Calculated properties

(2×1)-reconstructed Si(100) surface with each dimer atom capped by one Cl, surface Cl atom (bonded to Si; level with the adsorbate-free surface's top heavy atom; one of 2 alike) beside reacted GaEt3 (split into C4H10ClGa (with Cl from the slab, with no bond to the surface) and C2H5 (on Si)), coverage 0.85 per nm² by r2SCAN+rVV10 (remark: other products may be lower) => d_Cl-Si 2.06 Å
amorphous SiO2 with 4.1 OH per nm², Cl atom (in Cl3Si2; bonded to Si; one of 3 alike) of the adsorbed product of the step O-H* + (O)2Si(SiCl3)Cl* → (O)3Si(SiCl3)* + HCl (earlier: Si2Cl6 binds at O-H and loses Cl as HCl, then the grafted group loses Cl as HCl to another O-H; SiCl3 = trichlorosilyl), coverage 0.69 per nm² by r2SCAN+rVV10 (remark: one small patch, and a learned potential made the glass; the surface is metastable, as it has a lower form; the product may have lower forms) => d_Cl-Si 2.04 Å, z − z(top heavy atom of the adsorbate-free surface) 2.9 Å
Mo(110), with half a layer of O in threefold hollows (2×1), Cl atom (in ClH2Si; bonded to Si) of reacted SiH2Cl2 (split into ClH2Si (on O) and Cl (on Mo)), coverage 0.89 per nm² by r2SCAN+rVV10 (remark: other products may be lower) => d_Cl-Si 2.05 Å, z − z(top heavy atom of the adsorbate-free surface) 2.2 Å
bare CoSi2(111), ending in a Si-Co-Si trilayer, Cl atom (bonded to Si and Co of the surface) of reacted ZrCl4 (split into Cl3Zr (on Co and Si) and Cl (on Co and Si)), coverage 0.91 per nm² by r2SCAN+rVV10 (remark: other products may be lower) => distance from adsorbate Cl to the bonded surface Si atom 2.16 Å, distance from adsorbate Cl to the bonded surface Co atom 2.42 Å, z − z(top heavy atom of the adsorbate-free surface) 1.6 Å
bare Ru(0001), Cl atom (bonded to Si, and to Ru of the surface; one of 3 alike) of intact adsorbed SiHCl3, coverage 0.99 per nm² by r2SCAN+rVV10 (remark: at best metastable, as a reacted form is lower) => d_Cl-Si 2.04 Å, distance from adsorbate Cl to the bonded surface Ru atom 2.68 Å, z − z(top heavy atom of the adsorbate-free surface) 2.7 Å
bare, unpassivated NiSi(010) (space group No. 62, Pnma setting, b shortest), Cl atom (bonded to Si of the surface; one of 2 alike) of reacted SOCl2 (split into OS (on Ni and Si) and 2 × Cl (on Si)), coverage 0.89 per nm² by r2SCAN+rVV10 (remark: the thin slab distorts; the surface is metastable, as it has a lower form; other products may be lower) => distance from adsorbate Cl to the bonded surface Si atom 2.07 Å, z − z(top heavy atom of the adsorbate-free surface) 2.1 Å
clean GaN(10-10), Cl atom (in ClH2Si; bonded to Si, and to Ga of the surface) of reacted SiH2Cl2 (split into ClH2Si (on Ga and N) and Cl (on Ga)), coverage 1.01 per nm² by r2SCAN+rVV10 (remark: other products may be lower) => d_Cl-Si 2.21 Å, distance from adsorbate Cl to the bonded surface Ga atom 2.39 Å, z − z(top heavy atom of the adsorbate-free surface) 2.1 Å
adsorbate-free Co (0001) facet, Cl atom (in Cl2Si; bonded to Si) of reacted SiHCl3 (split into Cl2Si (on Co), H (on Co) and Cl (on Co)), coverage 1.19 per nm² by r2SCAN+rVV10 (remark: other products may be lower) => d_Cl-Si 2.05 Å, z − z(top heavy atom of the adsorbate-free surface) 3.7 Å
adsorbate-free Rh (111) facet, Cl atom (in Cl3Si; bonded to Si) of reacted SiCl4 (split into Cl3Si (on Rh) and Cl (on Rh)), coverage 1.01 per nm² by r2SCAN+rVV10 (remark: other products may be lower) => d_Cl-Si 2.05 Å, z − z(top heavy atom of the adsorbate-free surface) 3.8 Å
adsorbate-free Ir (111) facet, Cl atom (bonded to Si, and to Ir of the surface) of intact adsorbed SiMe3Cl, coverage 0.98 per nm² by r2SCAN+rVV10 (remark: at best metastable, as a reacted form is lower) => d_Cl-Si 2.14 Å, distance from adsorbate Cl to the bonded surface Ir atom 2.58 Å, z − z(top heavy atom of the adsorbate-free surface) 2.6 Å
clean GaAs(110), Cl atom (in Cl3Si; bonded to Si; one of 3 alike) of reacted SiCl4 (split into Cl3Si (on As) and Cl (on Ga)), coverage 0.74 per nm² by r2SCAN+rVV10 (remark: other products may be lower) => d_Cl-Si 2.06 Å, z − z(top heavy atom of the adsorbate-free surface) 1.6 Å